FeSn₄ in P4/mcc, #124; N12; lowest optical phonon at the zone centre (negative if imaginary): 58.19 cm⁻¹
Rb₃TlNa₂Li₂Te₄ in Fmm2, #42; PET-OMat-S (machine-learned potential); lowest optical phonon at the zone centre (negative if imaginary): 15.33 cm⁻¹
Hg₂Cd₅S₄Se₃ in R3m, #160; Stillinger-Weber (force field); lowest optical phonon at the zone centre (negative if imaginary): 28.73 cm⁻¹
SrAu2GeS4 in I222; SevenNet-l3i5 (machine-learned potential) (remark: doubtful: it relaxed to a cell whose proportions differ from the given one's by over 8%); lowest optical phonon at the zone centre (negative if imaginary): 22.15 cm⁻¹
Cd3Bi2S2Cl8 in C2/m; SevenNet-l3i5+D3(BJ) (machine-learned potential); lowest optical phonon at the zone centre (negative if imaginary): 15.05 cm⁻¹
Ag₂CdSnSe₃Te in Cm, #8; r2SCAN; lowest optical phonon at the zone centre (negative if imaginary): 26.74 cm⁻¹
KHgPS₄ in I-4, #82; PET-MAD-S 1.6+D3(BJ) (machine-learned potential) (remark: doubtful: it relaxed to a cell whose proportions differ from the given one's by over 8%); lowest optical phonon at the zone centre (negative if imaginary): -38.72 cm⁻¹
HfZrSnO6 in P3m1; MACE-MPA-0 (machine-learned potential); lowest optical phonon at the zone centre (negative if imaginary): 96.10 cm⁻¹